Calculated properties

r²SCAN run on N-decorated O vacancy near the interface of amorphous HfO2 on amorphous SiO2, 5.5 Å from interface 1 on the amorphous HfO2 side (remark: one site in one model; shallow levels aren't counted; the passivant doesn't stay bonded at the defect; the defect moves or rebonds away from this site; includes a wider rearrangement of the stack; a more oxidized form may be more stable) finished: equilibrium charge state for EF = E_VBM of a-HfO2 = 5 e, stable charge state at the CBM of amorphous HfO2 = -1 e